Computed values

ScGeSe3 in Cmc21 | HSE06 | calculated band gap 0.00 eV
AlGaB$_{2}$N$_{4}$ in Pm, No. 6, +1.5% (010) biaxial strain | DSH | calculated band gap 5.64 eV